DFT results

[r2SCAN and HSE06] Pd2AuF8 (C2/m): largest ω_LO among the polar modes = 603 cm-1
[r2SCAN and r2SCAN+rVV10] 3R-ZrCl2: largest ω_LO among the polar modes = 351 cm-1
[PBEsol+U] EuBO3 (P-1): largest ω_LO among the polar modes = 1441 cm-1
[DFT (r2SCAN)] NaLi2BP2O8 (P-1): largest ω_LO among the polar modes = 1286 cm-1
[r2SCAN and PBEsol+U] TlV5S8 (Cm): largest ω_LO among the polar modes = 408 cm-1
[DFT (r2SCAN)] Mg2SiO4 (Fd-3m): largest ω_LO among the polar modes = 976 cm-1
[DFT (r2SCAN)] CdAl4As4S (R3m): largest ω_LO among the polar modes = 473 cm-1
[DFT (r2SCAN)] K2PdO2 (Immm): largest ω_LO among the polar modes = 604 cm-1
[r2SCAN and r2SCAN+rVV10] K3AuSe2 (R-3c): largest ω_LO among the polar modes = 252 cm-1
[r2SCAN and HSE06] BaRhTeO6 (P312): largest ω_LO among the polar modes = 690 cm-1
[DFT (r2SCAN)] MgZnTi2O6 (R3): largest ω_LO among the polar modes = 791 cm-1
[r2SCAN and r2SCAN+rVV10] CdIn2Se4 (I-42m): largest ω_LO among the polar modes = 237 cm-1
[DFT (r2SCAN)] Bi4Nb2O11 (P-1): largest ω_LO among the polar modes = 847 cm-1
[DFT (r2SCAN)] Sr2Pt(OH)8 (P21/c): largest ω_LO among the polar modes = 3762 cm-1
[r2SCAN and r2SCAN+rVV10] C12H12F4O8Zn (P-1): largest ω_LO among the polar modes = 3194 cm-1
[r2SCAN and r2SCAN+rVV10] Ag2InGaSe4 (I-4): largest ω_LO among the polar modes = 256 cm-1